Computed values

vacant O site near the amorphous HfO$_2$/monolayer WSe$_2$ interface, 2.0 Å into the amorphous HfO2 from interface 1, total charge 0, reaction: the O vacancy + H2 → 2 H on its cations by r²SCAN+rVV10 (remark: one path at one site in one model; the start was held apart, and is no minimum; the H2 is bound to the site; a doubtful saddle; no saddle lies above both ends; not checked against measurements) => forward barrier 0.00 eV
SiI$_3$CH$_3$ on Si-terminated HfSi(210) (b < c < a setting) by r²SCAN+rVV10//rev-vdW-DF2 (remark: the same calculation in rev-vdW-DF2 missed its lab check; an adsorbate has partly split; some starts fell apart, so it may be short-lived) => adsorption energy (negative if bound) -2.37 eV, formation energy (against CH4(g), SiH4(g), HI(g) and H2(g)) -4.41 eV
hydroxylated m-HfO$_2$($\bar{1}$11) with singly coordinated and bridging OH at 2.3 and 2.3 per nm² respectively, after HCl adsorption of 1.5 per nm², reaction HCl(g) → HCl(surface, split or whole), 1.31 nm² cell by (RPA+rSE)@PBEsol//r²SCAN+rVV10 (remark: not checked against measurements; rSE may overbind here) => mean reaction energy (from zero up to this coverage) -1.76 eV
an isolated pair of neutral Co and Lu atoms, lowest electronic state found, spin-unrestricted by scalar-relativistic MP2 (remark: unlike r2SCAN's) => net number of unpaired spins (0.3 Å apart) 2, net number of unpaired spins (2 Å apart) 0.00
H at the Σ7 (321)[-111] symmetric tilt grain boundary in fcc Rh, one solute atom per 0.81 nm² by RPBE (remark: the same calculation in r2SCAN missed its lab check) => segregation energy from an interstitial site in bulk Rh (negative if bound) (most stable site) -0.22 eV
amorphous Si$_3$N$_4$ with surface densities of 4.3 NH$_2$ and 4.3 NH per nm², bis(ethylcyclopentadienyl)ruthenium adsorbed on a full inhibitor layer of dichlorodimethylsilane (bound by SiMe2Cl2 + H* → SiC2H6Cl* + HCl; 2.6 per nm²), 1.16 nm² cell, gas at 10 Pa by transition-state theory on HSE06-D3(BJ)//r²SCAN+rVV10 (remark: not checked against measurements; one patch of a glass that a learned potential made; the slab has a lower form; with estimated vibrations) => log10 of the equilibrium fractional coverage by the intact molecule, ignoring reactions (250 °C) -6.6
a free-standing (101) film of 8 cation layers cut from polar orthorhombic (Pca21) ZrO2, polar axis c, with 3 × (O added as a peroxide) on each face per 37 Å² cell by r²SCAN+rVV10 (remark: not checked against measurements) => mean bond length in cation layer 7 (counted from the polarization's positive face) 2.127 Å, mean bond length in cation layer 8 (counted from the polarization's positive face) 2.158 Å
a-SiO$_2$ (4.1 OH/nm²), reaction O-H* + Mo(PhEt)2 → O-Mo(PhEt)(PhEt·H)* (Mo(PhEt)2 = bis(ethylbenzene)molybdenum) at a full inhibitor layer of trimethoxy(propyl)silane (bound by Si(nPr)(OMe)3 + H* → SiC5H13O2* + CH4O; 2.8 per nm²), less one molecule per cell,, 1.45 nm² cell by r²SCAN+rVV10 (remark: not checked against measurements; an unconfirmed saddle; one patch of a glass that a learned potential made; the slab has a lower form) => transition-state energy (relative to the separated reactants) 0.69 eV, activation barrier (from the adsorbed state) 1.60 eV, shift of the transition-state energy by the inhibitor (inhibited less uninhibited surface, each at its best site) 0.79 eV
octafluorocyclobutane adsorbed on bare bixbyite In2O3(111), coverage 0.56 per nm², intact by r²SCAN+rVV10 (remark: not checked against measurements) => adsorption energy (negative if bound) -0.63 eV
4H-SiC, Ir$_{\mathrm{C}}$, on the 2a site with 4 Si neighbours at a mean 1.89 Å by r²SCAN (remark: this charge state isn't settled) => distance from the Ir atom to its nearest neighbour, Si (charge +1) 2.18 Å, displacement of the Ir atom from the lattice site (charge +1) 0.07 Å, distance from the Ir atom to its nearest neighbour, Si (charge 0) 2.21 Å, displacement of the Ir atom from the lattice site (charge 0) 0.41 Å, distance from the Ir atom to its nearest neighbour, Si (charge -1) 2.21 Å, displacement of the Ir atom from the lattice site (charge -1) 0.52 Å
Ru(C2H5)Cp(CO) adsorbed on Ru(10-15) by r²SCAN+rVV10//rev-vdW-DF2 (remark: the same calculation in rev-vdW-DF2 missed its lab check) => formation energy (against Ru(s), CH4(g), H2O(g) and H2(g)) 5.97 eV
gas-phase reaction MgI(OH)⁻ → Mg(OH) + I⁻ by ωB97M-V//ωB97X-D3(BJ) (remark: not checked against measurements) => dissociation energy at 0 K 1.26 eV
an extra Li atom in hydrogenated amorphous carbon (a-C:H) with 36% H, mean over cells' lowest sites by DD-PBE0 on r²SCAN geometries (remark: not checked against measurements; the glass is a bond-switching model; charge or spin leaves the guest in some cells) => transition level above valence band (+1/0) 2.07 eV
Ge:B (Fd-3m, 3.12 at.% substitutional, N_B = 1.4×10²¹ cm⁻³), periodic array of neutral dopants, at the undoped r2SCAN lattice, no spin-orbit coupling, conduction band edge taken at L by LAK on r²SCAN geometries (remark: not checked against measurements) => energy of the conduction valley at Γ relative to the band edge (undoped host) 0.032 eV, change on doping in the energy of the conduction valley at Γ relative to the band edge -0.025 eV, energy of the conduction valley at 0.81 of the way from Γ to X relative to the band edge (undoped host) 0.301 eV, change on doping in the energy of the conduction valley at 0.81 of the way from Γ to X relative to the band edge 0.032 eV
gaseous SiCl2(thf)⁻, doublet, in loosely held pieces, anion of: dichloro(tetrahydrofuran)silicon by ωB97X-D3(BJ) => shortest Si-Cl distance 2.208 Å, Si-O distance 4.886 Å
clean Si(111)-2×2 with adatoms, reaction SiH3CH3(g) → SiH3* + CH3* (dissociative adsorption; SiH3 goes to the Si rest atom and CH3 to the Si adatom) at an adatom and the nearest rest atom (bare Si and bare Si), 1.54 nm² cell by transition-state theory on r²SCAN+rVV10 (remark: this method missed its lab check on barriers) => log10 of the rate of crossing the barrier in s⁻¹ (from the gas at 1 Torr, per free site, 400 °C) -5.1, log10 of the rate of crossing the barrier in s⁻¹ (from the gas at 1 Torr, per free site, 600 °C) -3.5, log10 of the rate of crossing the barrier in s⁻¹ (from the gas at 1 Torr, per free site, 800 °C) -2.5, log10 of the rate of crossing the barrier in s⁻¹ (from the gas at 1 Torr, per free site, 1000 °C) -1.8, log10 of the rate constant of crossing the barrier in s⁻¹ (from the adsorbed state, 400 °C) 1.9, log10 of the rate constant of crossing the barrier in s⁻¹ (from the adsorbed state, 600 °C) 3.8
aqueous conversion of [Hf(C6H5O2)(OH)(H2O)5]²⁺ (dodecahedral, singlet, ligand bound by 1 phenolic O and 1 phenolic OH, protonated at coordinated phenolic O) to [Hf(C6H4O2)(H2O)5]²⁺ (capped trigonal prismatic, singlet, ligand bound by 2 phenolic O), balanced by liquid water; ligand, in any protonation state: catecholate by LC-ωPBE-D3(BJ)/SMD//B3LYP-D4 with no outer waters (remark: not checked against measurements) => standard Gibbs energy change at 25 °C -13.2 kJ/mol
reaction Ta((CH3)3CN)(N(CH3)2)3* → Ta((CH3)3CN)(CH3NCH2)(N(CH3)2)2* + H* on Si-terminated TaSi2(10-12) by optB88-vdW//rev-vdW-DF2 (remark: the same calculation in rev-vdW-DF2 missed its lab check) => activation barrier from the adsorbed reactant 1.34 eV, energy of the transition state relative to the gas-phase reactant -1.06 eV
amorphous phase of InGaZnO$_4$ (270 K/ps quench), Zn atom (bonded to 4 O; 3.77 Å from the defect) at an O vacancy (charge 0; the missing O was bonded to 2 In and 1 Ga; nearest metals Ga at 1.1 Å, In at 2.0 Å, In at 3.0 Å, Zn at 3.2 Å and In at 3.6 Å) by HSE06 on r²SCAN geometries (remark: such values missed their lab check; a learned potential made the glass; includes a lasting rearrangement of the glass) => quadrupole coupling C_Q of ⁶⁷Zn -31.8 MHz
an O vacancy holding two H in amorphous In-Ga-Zn oxide (In:Ga:Zn = 5:1:6) by DD-PBE0 (remark: a learned potential made the glass; not checked against measurements) => standard deviation over sites of the reaction energy per H of filling the vacancy from H2 gas (charge 0 when empty and 0 when filled, Fermi level at the conduction band minimum) 0.20 eV, standard deviation over sites of the reaction energy per H of filling the vacancy from H2 gas (charge +2 when empty and 0 when filled, Fermi level at the conduction band minimum) 0.18 eV
gas-phase dissociation GeCl3(NMe2) → GeCl2(NMe2) + Cl by PBE0-D3(BJ)//ωB97X-D3(BJ) (remark: not checked against measurements) => bond dissociation energy at 0 K 3.68 eV
CdS (P63mc), slip by 1/3[-12-10] on (10-10), between atomic planes 2.32 Å apart, under 3% compressive strain along the plane's normal, counting the work against that constant stress by LDA on r²SCAN geometries (remark: not checked against measurements) => unstable stacking fault energy (relaxed only along the normal) 581 mJ/m²
Rh(CO)$_3$ + Cl⁺ dissociation channel of isolated RhCl(CO)$_3$⁺ by ωB97M-V//ωB97X-D3(BJ) (remark: not checked against measurements) => dissociation energy at 0 K 7.76 eV
gaseous ClF2, name: chlorine difluoride by CCSD(T)//ωB97X-D3(BJ) (remark: not checked against measurements) => vertical ionization energy 12.64 eV, adiabatic ionization energy 10.72 eV, vertical electron affinity 3.57 eV, adiabatic electron affinity 4.75 eV, anion vertical detachment energy 5.19 eV
interstitial H in amorphous In-Ga-Zn oxide (In:Ga:Zn = 3:1:2), mean over sites by HSE06 (relaxed in HSE06) (remark: a learned potential made the glass; not checked against measurements; the RPA puts such levels lower in energy) => transition level below conduction band (+1/-1, counting only the hydride at -1) -1.08 eV
gas-phase reaction HfCl3(NMe2) → HfCl3 + NMe2 by PBE0-D3(BJ) (remark: not checked against measurements) => bond dissociation enthalpy at 298 K 389.1 kJ/mol, reaction entropy at 298 K and 1 bar 177 J/(mol K)
gas-phase dissociation TaEtCl2⁻ → TaCl2⁻ + C2H5 by ωB97M-V//ωB97X-D3(BJ) (remark: not checked against measurements; a ground state's spin is unsure) => dissociation energy at 0 K 2.34 eV
delta-NbNi$_3$, r2SCAN structure, axes a < c < b by LAK => ballistic conductance per area (across the (111) plane) 0.542 ×10¹⁵ S/m²
gas-phase dissociation SiF4(py) → SiF3(py) + F, py: pyridine by PBE0-D3(BJ)//ωB97X-D3(BJ) (remark: not checked against measurements) => bond dissociation energy at 0 K 5.45 eV
clean Cu(111) surface, reaction [C5H7O2]* + Hf(OiPr)4 → OiPr* + [C5H7O2]Hf(OiPr)3* (Hf(OiPr)4 = tetraisopropoxohafnium) at a full inhibitor layer of acetylacetone (enol) (bound by Hacac → C5H7O2* + ½ H2; 2.7 per nm²), 1.48 nm² cell by r²SCAN+rVV10 (remark: not checked against measurements; a product has no bond to the surface, and might desorb) => reaction energy (from the separated reactants to the adsorbed products) -1.07 eV
wurtzite Al$_{0.67}$Sc$_{0.33}$N(0001) sandwiched between short-circuited Zr-terminated ZrB$_2$(0001) electrodes, 8 cation planes thick, ordered alloy with zigzag chains of the rarer cation, AlB2-type ZrB2 strained to fit the film, abrupt single-domain model, at the interface that the polarization points toward by r²SCAN+rVV10 (remark: not checked against measurements) => areal density of contacts from the film's Sc to the electrode's Zr 10.9 per nm², shortest length of contacts from the film's Sc to the electrode's Zr 3.26 Å, mean length of contacts from the film's Sc to the electrode's Zr 3.26 Å
gaseous methanethiol (MeSH), S atom (bonded to H and C), isolated molecule by RPBE ΔSCF on r²SCAN+rVV10 geometries => core-level S 2p3/2 binding energy (from the vacuum level, calibrated to one measured line) 169.45 eV, core-level S 2p3/2 binding-energy shift (relative to S bonded to 2 H in gaseous H2S) -0.75 eV